Task: estimate the PBEsol result for Co2NiPd3 (space group P3m1).
Answer: total magnetic moment per atom 0.88 μ_B/atom

Q: What does MS-PBEl give for Cu₄Mg₄EuCa (space group P1̄, #2)?
A: The total magnetic moment per atom is 0.71 μ_B/atom.

Q: What does r2SCAN give for Ru₂MnY₂ (space group Immm, #71)?
A: The total magnetic moment per atom is 0.68 μ_B/atom.

Task: estimate the r2SCAN result for Au₇Co (space group I4/mmm, #139) (in the CoPd₇ lattice).
Answer: total magnetic moment per atom 0.26 μ_B/atom